DFT results

According to r2SCAN, orthorhombic Ca₃SnF₂ (Cmcm, orthorhombic) (remark: doubtful) has a me* of 0.63 m0.

According to r2SCAN, orthorhombic Cd₂Mg₃S₃Se₂ (Imm2, orthorhombic) (under biaxial strain of -1.6% in the (010) plane) has a me* of 0.22 m0.

At the PBEsol level, LiLa2NbO6 (P21/c) shows a me* of 2.05 m0.

According to PBEsol, Ga2Al3As5 (Cm) has a me* of 0.08 m0.

According to PBEsol, orthorhombic MgLaLuO₄ (Aem2, orthorhombic) has a me* of 1.24 m0.

At the r²SCAN+rVV10 level, triclinic PPbF₇ (P-1, triclinic) shows a me* of 1.26 m0.

At the r2SCAN level, monoclinic GaAlAs₂ (Cm, monoclinic) shows a me* of 0.14 m0.

According to r²SCAN+rVV10, rhombohedral SnGeO₃ (R-3, rhombohedral) (+2% axial strain in the [11-20] direction) (remark: doubtful) has a me* of 0.86 m0.

At the AK13 level, cubic KBaP (F-43m, cubic) (under biaxial strain of -2.4% in the (110) plane) shows a me* of 1.39 m0.

According to PBEsol, rhombohedral Cd₆S₅Se (R3m, rhombohedral) has a me* of 0.10 m0.

According to HLE17, C3H9ClSn (P21/m) has a me* of 0.84 m0.

At the HSE06 level, Mg2RuH6 (Fm-3m) (+2% uniaxial strain along [111]) shows a me* of 0.75 m0.